Calculations on Na on the Sr site in strontium iridium germanide (SrIrGe2) in #15 (substituted fraction x = 1/8) with r2SCAN meta-GGA yield a density of states within about 0.4 eV of the Fermi level of 0.438 states/eV per atom.
Calculations on the Sc-Ru-Ag compound Sc4RuAg in #123 with DFT-LDA yield a density of states within about 0.4 eV of the Fermi level of 1.261 states/eV per atom.